r²SCAN+rVV10 predicts that a Hf atom (bonded to O and 7 C, and to 3 Ru of the surface) of intact adsorbed Hf(MeCp)2Me(OMe) on bare Ru(0001) (coverage 0.63 per nm²) (remark: partly dissociated, with a bond stretched by over 18%; at best metastable, as a reacted form is lower) has a bond length Hf-O of 1.97 Å, a shortest bond length Hf-C of 2.38 Å, a longest bond length Hf-C of 2.78 Å, a shortest bond length Hf-Ru (to the surface) of 2.67 Å, a longest bond length Hf-Ru (to the surface) of 3.51 Å and a height above the adsorbate-free surface's top heavy atom of 2.4 Å.